{"compound": "aqueous-phase F⁻ attack that cleaves the Si–N bond of the SiN_x model cluster Si(NH₂)(OH)₂-NHSiH₃", "system": "3 further explicit waters, etchant at 1 mol/L, associative path", "method": "ωB97M-V/C-PCM//B3LYP-D4", "remark": "this method missed its lab check", "Gibbs energy of the reactant complex relative to the separated reactants (25 °C) [kJ/mol]": 14.9, "Gibbs energy of the first transition state relative to the separated reactants (Si-F forms, 25 °C) [kJ/mol]": 43.6, "Gibbs energy of the first intermediate relative to the separated reactants (adduct, 25 °C) [kJ/mol]": 26.9, "Gibbs energy of the second transition state relative to the separated reactants (H transfer, 25 °C) [kJ/mol]": 66.7, "Gibbs energy of the second intermediate relative to the separated reactants (adduct, 25 °C) [kJ/mol]": 60.5, "Gibbs energy of the third transition state relative to the separated reactants (H transfer, 25 °C) [kJ/mol]": 62.9}